Computed values

With HSE06 on r2SCAN geometries, we obtain for an O atom (bonded to 1 In and 2 Zn; 3.84 Å from the defect) at interstitial H (charge -1; as H on metal; nearest metals Zn at 1.6 Å, In at 1.8 Å, Zn at 2.4 Å, Zn at 2.9 Å and Zn at 3.1 Å) in a-InZnO (In:Zn = 1:2) (remark: such values missed their lab check; a learned potential made the glass; usually not the lowest form at this charge) a ¹⁷O quadrupole coupling constant (C_Q) of 5.66 MHz.

With r2SCAN on HSE06 geometries, we obtain for Se_C in 4H-carborundum (No. 186) (4H polytype, charge +1, spin 1/2, on the hexagonal site of C, about Cs symmetry, nucleus: C with 4 Si at 1.85 to 1.89 Å, 4.4 Å from the atom with the most spin, mean of 3 alike) a local spin population from Voronoi analysis of 0.011 electrons.

With harmonic transition-state theory on optB88-vdW//rev-vdW-DF2, we obtain for the elementary step *CH3CH(CH3)OH → *CH3CH(CH3)O + *H on Ru(0001) in the presence of 1.9 adsorbed MeCp per nm² (supercell area of 1.59 nm²) (remark: the same calculation in rev-vdW-DF2 missed its lab check on clean surfaces' barriers; any barrier to entering the layer is left out; may be too fast, as any rise to the separated fragments isn't counted) a decadic logarithm of the reactive sticking coefficient at 300 °C in the absence of blocking by the layer of -0.4.

With r2SCAN ΔSCF on r2SCAN+rVV10 geometries, we obtain for a surface Hf atom (bonded to 6 O, and to 2 F of the adsorbate; 1.3 Å below the adsorbate-free surface's top heavy atom) beside reacted XeF2 (split into Xe (with no bond to the surface) and 2 × F (on Hf)) on hydroxylated m-HfO2(001) slab with 7.6 bridge-bonded OH per nm² of surface (coverage = 0.95/nm2) (remark: its lab check passed, but had no case like this; its calibration, in a metal, may not carry over; other products may be lower; less sure for a transition metal in a compound) a Hf 4f7/2 BE (vs. E_vac of the adsorbate-free surface, one-point calibration to experiment) of 21.87 eV.

With HSE06 hybrid DFT, we obtain for Se migration by the vacancy mechanism in zinc-blende GaAs (F-43m) (path: the lowest for long-range travel, on As's site, paired with a vacancy of As, charge -2) (remark: a rival form or path lies close; the same calculation in r2SCAN missed its lab check) a volume of migration, defined as +∂Em/∂p of -11.1 Å³, a lowest slope of migration energy vs. tensile biaxial strain in the (001) plane among hop orientations of -32 meV/%, a rate of change of the diffusion barrier with equibiaxial tensile strain in the (001) plane, highest value over orientations of 136 meV/%, a minimum strain derivative of the migration barrier over orientations, uniaxial stress along [110] (tensile strain positive) of -99 meV/% and an upper limit over orientations of the slope of hopping barrier versus tensile strain, uniaxial loading along [110] of 160 meV/%.

With r2SCAN with a full core hole, we obtain for an O atom (neighbours Zn at 2.03 Å (which has 4 O), In at 2.16 Å (5 O), In at 2.17 Å (6 O), In at 2.31 Å (5 O)) in amorphous InGaZnO4 (cooled at 3 K/ps) (defect-free, quenched sample 7, 1 eV broadening, energy scale calibrated to ZnO's measured peak) (remark: not checked against measurements; a learned potential made the glass) a peak photoabsorption cross section in the single-peaked O K-edge spectrum of 1.07 Mb.

With LC-ωPBE-D3(BJ)/SMD//B3LYP-D4, we obtain for the aqueous cleavage of the Si-N bond of Si(NH2)3-N(SiH3)2 (a cluster model of silicon nitride) by NH2O⁻ (3 further explicit waters, etchant at 1 mol/L, associative path) (remark: this method missed its lab check; the change with temperature is unreliable; ωB97M-V's Si-N barriers are far below those from measured etch rates) a log10(k_Eyring/s⁻¹) per bond at 80 °C with 1 mol/L etchant of 1.2.

With r2SCAN meta-GGA, we obtain for the La interstitial defect in hydrogenated amorphous silicon nitride with excess Si (SiN:H, 13 at.% H) (q = +3, EF = Eg/2 above the VBM, average of the lowest-energy sites of all cells) (remark: not checked against measurements; the glass is a bond-switching model) a solution energy with respect to elemental bulk La of 0.74 eV and an insertion energy relative to an isolated La atom of -3.19 eV.

Calculations on Hf on Os's site in OsAl (Pm-3m) with optB86b-vdW on r2SCAN geometries (remark: not checked against measurements) yield a heat of solution of hafnium (references: bulk Hf and bulk Os) of 0.05 eV.

Calculations on the gas-phase reaction MoH2Cp2 + Si(NH2)4 → MoH(NHSi(NH2)3)Cp2 + H2 (second reactant: a molecular model of an amino group; surface modeled: silicon nitride) with r2SCAN-D4//ωB97X-D3(BJ) (remark: not checked against measurements) yield an activation enthalpy at 298 K relative to the separated reactants on the singlet surface of 266.3 kJ/mol.

With HSE06 hybrid DFT, we obtain for vacant N site near the boundary between Al2SiO5 and GaN(0001) (4.1 Å into the GaN from interface 1, the Ga face, (0001), of GaN against Al2SiO5, total charge +1, reaction: the N vacancy + H2 → 2 H on its cations) (remark: one path at one site in one model; the H2 is bound to the site; the climb out of an intermediate well exceeds this barrier; more than one step, with one saddle converged; not checked against measurements) a forward activation energy of 0.06 eV.

Calculations on an extra Ar atom in amorphous TiSi (in one cell, at the highest saddle of the easiest endless path, with nearby atoms Ti 2.31, Ti 2.33, Ti 2.38, Ti 2.52, Ti 2.92 Å away) with r2SCAN meta-GGA (remark: a learned potential made the glass; no mode is imaginary here, as the unstable one also moves the host) yield a ν_min of the three Ar modes (host fixed) of 141 cm-1, a vibrational wavenumber of Ar in the frozen host (intermediate of three modes) of 294 cm-1 and a wavenumber of the highest of three localised argon modes in a rigid host of 322 cm-1.